First-principles data

Formula & Symmetry & Theory & Remark & Result \\
\hline
V5Co & Cmmm & DFT (r2SCAN) & - & volume scaling exponent of the magnetic moment 5.55; bulk modulus of elasticity 188 GPa \\
Pt(HF2)F4 & C2/m & r²SCAN+rVV10 & - & energy separation to the next valence band of the same spin 0.12 eV \\
KPbPS4 & Pnma & r²SCAN+rVV10 & - & Pugh's ratio B/G 3.50; speed of sound (longitudinal) 2.95 km/s; sound velocity v$_T$ (shear mode) 1.34 km/s; mean sound speed 1.51 km/s; T$_D$ 153 K; minimum lattice contribution to the thermal conductivity 0.36 W m⁻¹ K⁻¹ \\
Ge$_2$Sn$_3$Te$_6$ & R-3m, rhombohedral & r²SCAN+rVV10 & - & elastic constant C$_{11}$ 65.8 GPa; elastic constant C$_{12}$ 29.2 GPa; elastic constant C$_{13}$ 27.9 GPa; elastic constant C$_{33}$ 43.1 GPa; elastic constant C$_{44}$ 12.4 GPa; elastic constant C$_{14}$ -6.5 GPa \\
palladium tin germanide Pd$_4$Sn$_3$Ge & Pm, monoclinic & DFT (r2SCAN) & - & ρλ product along the least favorable axis 21.3 ×10⁻¹⁶ Ω m² \\
intermetallic TiCoIrIn & F-43m, cubic & DFT (r2SCAN) & - & bare intraband plasma frequency ħω_p 3.17 eV; energy of the lowest-lying plasmon 14.32 eV; percentage of solar radiation absorbed by an opaque slab 50 %; visible transmittance T$_{vis}$ at a film thickness of 10 nm 17 %; ⟨ε$_2$^inter⟩ (800–2500 nm) 18 \\
intermetallic CePdCd & P-62m, hexagonal & DFT (r2SCAN) & - & first-neighbor distance r(Pd–Cd) 2.79 Å; first-neighbor distance r(Ce–Pd) 3.09 Å \\
intermetallic HfPtGa$_5$ & P4/mmm, tetragonal & DFT (r2SCAN) & - & EFG V$_{zz}$ (Hf) -6.68 ×10²¹ V/m²; EFG asymmetry parameter η at the Hf site 0.00; abs(C$_Q$) for Hf 544 MHz; highest NQR transition frequency for Hf 117 MHz \\
barium hafnium fluoride BaHfF$_6$ & Fm-3m, cubic & DFT (r2SCAN) & - & first-neighbor distance r(Hf–F) 2.00 Å; first-neighbor distance r(Ba–F) 2.60 Å \\
LiBa$_{2}$GeH & P2$_{1}$/m, No. 11 & r²SCAN+rVV10 & - & conduction-band effective mass 0.62 m₀ \\
As$_3$La$_6$PS$_2$ & C2/m, monoclinic & r²SCAN+rVV10 & metallic, and in good metals electrons carry most of the heat & Pugh's ratio B/G 1.70; speed of sound (longitudinal) 4.91 km/s; sound velocity v$_T$ (shear mode) 2.82 km/s; mean sound speed 3.13 km/s; T$_D$ 308 K; minimum lattice contribution to the thermal conductivity 0.64 W m⁻¹ K⁻¹ \\
intermetallic TaCo$_3$ & R-3m, rhombohedral & DFT (r2SCAN) & - & size of the spin moment per tantalum atom with spin-orbit interaction included 0.27 μ_B; net spin moment μ$_S$ from a spin-orbit calculation 1.90 μB per formula unit \\
MnS$_7$Sb$_4$ & C2/m, monoclinic & r²SCAN+rVV10 & - & elastic constant C$_{11}$ 69.9 GPa; elastic constant C$_{12}$ 32.5 GPa; elastic constant C$_{13}$ 16.2 GPa; elastic constant C$_{22}$ 104 GPa; elastic constant C$_{23}$ 16.2 GPa; elastic constant C$_{33}$ 36.0 GPa \\
C12H21NO & P-1 & r²SCAN+rVV10 & - & abs(C$_Q$) for N 3.58 MHz; highest NQR transition frequency for N 2.72 MHz \\
K2CeSi3O9 & P63/m & hybrid DFT (HSE06) & - & computed E$_{gap}$ 4.07 eV \\
NbFeSb & F-43m & DFT (r2SCAN) & - & pressure derivative of the band gap 0.7 meV/GPa; computed volume deformation potential of the band gap a$_V$ -0.13 eV; computed derivative of the smallest direct gap with respect to ln V -1.93 eV; bulk modulus of elasticity 179 GPa \\